- MgCN<sub>2</sub> [I-42d]: CHGNet 0.3.0 (machine-learned potential) average volume per atom 14 Å³/atom
- GaIn<sub>2</sub>Ag<sub>3</sub>Au<sub>3</sub>Y<sub>3</sub> [Imm2]: SOGGA average volume per atom 20 Å³/atom